Calculated properties

monoclinic Ti3O5 (trititanium pentoxide) [C2/m], (110)-oriented surface; DFT-r2SCAN; workfunction: 3.9 eV